First-principles data

With r²SCAN+rVV10, we obtain for tetragonal Ti2CdAu (space group P4mm, tetragonal) (superlattice period 1 + 1) (remark: doubtful: it includes the strain energy of another functional's geometry) an enthalpy of formation of -0.3 eV/atom.
Calculations on orthorhombic CoRhPt4 (space group Cmmm, orthorhombic) (superlattice period 1 + 1) with r²SCAN yield an enthalpy of formation of -0.1 eV/atom.
With r²SCAN, we obtain for V10PtRh (space group Pmma) (2 + 2 superlattice) an enthalpy of formation of -0.3 eV/atom.
With r²SCAN, we obtain for MnCrB4 (space group P6/mmm) (2 + 2 superlattice) (remark: doubtful) an enthalpy of formation of -0.3 eV/atom.
Calculations on hexagonal TiMgGa (space group P63/mmc, hexagonal) with HSE06 yield an enthalpy of formation of -0.2 eV/atom.
Calculations on tetragonal MoV4 (space group I4/m, tetragonal) with MACE-MPA-0 (machine-learned potential) yield an enthalpy of formation of -0.1 eV/atom.
With r²SCAN, we obtain for monoclinic CrTi2HfC2N2 (space group Cm, monoclinic) (superlattice period 2 + 2) (remark: doubtful: it includes the strain energy of another functional's geometry) an enthalpy of formation of -1.2 eV/atom.
Calculations on Ga2SSe2 (space group I41md) with HSE06 yield an enthalpy of formation of -0.7 eV/atom.
With SevenNet-0 (machine-learned potential), we obtain for tetragonal Ga4P2AsSb (space group I-4, tetragonal) an enthalpy of formation of -0.3 eV/atom.
Calculations on tetragonal DyCuOSe (space group P4/nmm, tetragonal) with SevenNet-l3i5 (machine-learned potential) yield an enthalpy of formation of -2.0 eV/atom.
With PBEsol, we obtain for InSnCu2 (space group P-3m1) (2 + 2 superlattice) an enthalpy of formation of 0.0 eV/atom.
Calculations on Zn2SiGeP2Sb2 (space group P1) (3 + 3 superlattice) with r²SCAN yield an enthalpy of formation of -0.2 eV/atom.
With PBEsol, we obtain for rhombohedral PtAuAg2 (space group R3m, rhombohedral) an enthalpy of formation of 0.0 eV/atom.
Calculations on orthorhombic TiSnS4 (space group Imma, orthorhombic) (superlattice period 1 + 1) with PET-OMat-S (machine-learned potential) yield an enthalpy of formation of -0.8 eV/atom.
Calculations on AgIn3Sb2Se2 (space group P-4m2) with AM05 (remark: doubtful: it includes the strain energy of another functional's geometry) yield an enthalpy of formation of -0.2 eV/atom.
Calculations on trigonal Au3CuIn (space group P3m1, trigonal) with PET-OMat-S (machine-learned potential) yield an enthalpy of formation of 0.0 eV/atom.
With r²SCAN, we obtain for monoclinic Ca2Mg4Se3S3 (space group P2/c, monoclinic) (superlattice period 2 + 2) an enthalpy of formation of -1.8 eV/atom.
Calculations on 3R-NbSe2 (space group R3m) with RPA@r²SCAN yield an enthalpy of formation of -0.9 eV/atom.
Calculations on tetragonal Sr2MgZnP2F2 (space group P-4m2, tetragonal) (superlattice period 1 + 1) with r²SCAN yield an enthalpy of formation of -2.2 eV/atom.
Calculations on tetragonal SrGa3Al (space group I4mm, tetragonal) with vdW-DF (remark: doubtful: it includes the strain energy of another functional's geometry) yield an enthalpy of formation of -0.4 eV/atom.
With r²SCAN+rVV10, we obtain for Cu3Al (space group Pmmn) an enthalpy of formation of -0.2 eV/atom. Experimentally, Cu3Al (phase not stated) has a formation enthalpy of -16.8 kcal/mol, or -0.182 eV/atom (298 K).
Calculations on rhombohedral LaZrP2 (space group R-3m, rhombohedral) with PBEsol yield an enthalpy of formation of -1.5 eV/atom.
With LDA, we obtain for tetragonal HfRu2Cu (space group P4/mmm, tetragonal) (remark: doubtful: it includes the strain energy of another functional's geometry) an enthalpy of formation of -0.2 eV/atom.
With SevenNet-l3i5 (machine-learned potential), we obtain for tetragonal Zn2VSe2S2 (space group P-4, tetragonal) (superlattice period 2 + 2) an enthalpy of formation of -0.6 eV/atom.